Simulation summary

## LaIrP in I4_1md
HSE06 results
remark: without LO-TO splitting
highest Γ-point phonon frequency: 339 cm⁻¹

## palmierite-type Ba3V2O8, -0.5% biaxial strain in the (0001) plane
PBEsol results
remark: without LO-TO splitting
highest Γ-point phonon frequency: 860 cm⁻¹

## ordered CaSe0.25S0.5Te0.25 in Pmmm
r2SCAN results
remark: without LO-TO splitting
highest Γ-point phonon frequency: 268 cm⁻¹

## TiTe2 in P6_3mc, +3% biaxial strain in the (0001) plane
rVV10 results
remark: without LO-TO splitting
highest Γ-point phonon frequency: 241 cm⁻¹

## GaAlBiSb in Cc
SOGGA results
remark: without LO-TO splitting
highest Γ-point phonon frequency: 307 cm⁻¹

## MoMn2Al in Fm-3m
PET-OMat-S (machine-learned potential) results
remark: without LO-TO splitting
highest Γ-point phonon frequency: 349 cm⁻¹

## Rb2AuCuSe2 in C2/m, -2% uniaxial strain along [001]
PBEsol results
remark: without LO-TO splitting
highest Γ-point phonon frequency: 319 cm⁻¹

## ReCoB2 in Amm2
HSEsol results
remark: without LO-TO splitting
highest Γ-point phonon frequency: 766 cm⁻¹

## GaAl3N3As in Pm
PBEsol results
remark: without LO-TO splitting
highest Γ-point phonon frequency: 684 cm⁻¹

## Na2N2C2SO in Pm
r2SCAN+D3(BJ) results
remark: without LO-TO splitting
highest Γ-point phonon frequency: 2253 cm⁻¹

## KLa2NbO6 in C2/m
PBEsol results
remark: without LO-TO splitting
highest Γ-point phonon frequency: 784 cm⁻¹

## AlBP2 in P-4m2, on the lattice of AlBAs2
PET-OMat-S (machine-learned potential) results
remark: without LO-TO splitting
highest Γ-point phonon frequency: 613 cm⁻¹

## TiTa2Mo in P4/mmm
N12 results
remark: without LO-TO splitting
highest Γ-point phonon frequency: 271 cm⁻¹

## Cd3HgS3Se in R3m
PBEsol results
remark: without LO-TO splitting
highest Γ-point phonon frequency: 275 cm⁻¹

## A15 Fe, +2.4% biaxial strain in the (001) plane, other dimensions held
r2SCAN results
remark: without LO-TO splitting
highest Γ-point phonon frequency: 378 cm⁻¹

## Ag3PS4 in Pmn2_1
PBEsol results
remark: without LO-TO splitting
highest Γ-point phonon frequency: 520 cm⁻¹

## Cd3Ga3Bi3SeS2 in Cm
SevenNet-0 (machine-learned potential) results
remark: without LO-TO splitting
highest Γ-point phonon frequency: 264 cm⁻¹

## LaCoH6 in R-3m, -1.5% biaxial strain in the (0001) plane
r2SCAN results
remark: without LO-TO splitting
highest Γ-point phonon frequency: 1989 cm⁻¹

## YScZnNi in F-43m
PBEsol results
remark: without LO-TO splitting
highest Γ-point phonon frequency: 206 cm⁻¹

## ordered Ba0.5Sr0.5CaOTe in P3m1, +3.6% biaxial strain in the (0001) plane
r2SCAN+D4 results
remark: without LO-TO splitting
highest Γ-point phonon frequency: 560 cm⁻¹

## YSc2S3 in P-3m1
r2SCAN results
remark: without LO-TO splitting
highest Γ-point phonon frequency: 313 cm⁻¹

## AlS in Pnnm
PBEsol results
remark: without LO-TO splitting
highest Γ-point phonon frequency: 494 cm⁻¹

## ordered Cd0.75Zn0.25Se0.25Te0.75 in R3m
r2SCAN results
remark: without LO-TO splitting
highest Γ-point phonon frequency: 212 cm⁻¹

## PbSi3Ge4 in R3m, -1.5% biaxial strain in the (0001) plane
PET-MAD-S 1.6 (machine-learned potential) results
remark: without LO-TO splitting
highest Γ-point phonon frequency: 400 cm⁻¹